We ran r²SCAN ΔSCF on r²SCAN+rVV10 geometries on a surface O atom (bonded to Si, and to Hf of the adsorbate; 0.6 Å below the adsorbate-free surface's top heavy atom) beside the adsorbed product of the step O-H* + O-Hf(OMe)3* → (O)2Hf(OMe)2* + MeOH (earlier: Hf(OMe)4 monomer binds at O-H and loses OMe as MeOH) on amorphous SiO2 with 4.1 OH per nm² (coverage 0.69 per nm²) (remark: its lab check passed, but had no case like this; one small patch, and a learned potential made the glass; the surface is metastable, as it has a lower form; the product may have lower forms) and found that its core-level O 1s binding energy (from the vacuum level of the adsorbate-free surface, calibrated to one measured line) is 536.75 eV, its core-level O 1s binding-energy shift (relative to the substrate's own line) is -1.45 eV, its initial-state part of the O 1s shift (relative to the substrate's own line) is -1.12 eV and its final-state (screening) part of the O 1s shift (relative to the substrate's own line) is -0.33 eV.
We ran B3LYP-D4/C-PCM on the aqueous oxidation of the Ge-Si bond of Ge(OSiH3)3-SiH3 (a cluster model of SiGe under its native oxide) by peracetic acid (3 further explicit waters, etchant at 1 mol/L, multistep oxidation) (remark: this method missed its lab check; ωB97M-V's barriers for Ge and SiGe are far above those from measured etch rates) and found that its Gibbs energy rise at 25 °C (between the two points that set ωB97M-V's barrier) is 43.1 kJ/mol.
We ran PBE0-D3(BJ) on r²SCAN+rVV10 geometries on the reaction Si-O + H2O → Si-OH + H-O of one molecule with one Si-O bond in amorphous Zn₂SiO₄ network (at one typical 1.62 Å bond of the attacked SiO4 unit, leaving O shared by 1 Si and 2 Zn, its other bonds at 120° and 141° to this one) (remark: barely checked against measurements; a learned potential made the glass; other bonds change too; probably about 0.2 eV too low, to judge by coupled cluster on molecules; the search is unsure in glasses with a metal; the highest of 2 saddles; includes the molecule's move from another atom, where it may react more easily; the attacked bond doesn't fully break) and found that its activation barrier (from the molecule's lowest state beside the bond) is 0.53 eV.
When the reaction [CH3O3S]* + MoO2Cl2 → Cl* + [CH3O3S]MoO2Cl at a full inhibitor layer of methanesulfonic acid (bound by MeSO3H + NH2* → CH3SO3* + NH3; 3.4 per nm²) on amorphous Si₃N₄ with 4.3×10¹⁴ cm⁻² NH₂ and 4.3×10¹⁴ cm⁻² NH (1.16 nm² of surface per supercell) is calculated with rev-vdW-DF2//r²SCAN+rVV10 (remark: not checked against measurements; its edge-sharing tetrahedra may be unusually reactive; one patch of a glass that a learned potential made; the slab has a lower form), the reaction energy (from the separated reactants to the adsorbed products) is 0.03 eV and the reaction energy (from the separated reactants to the separated products) is 0.76 eV.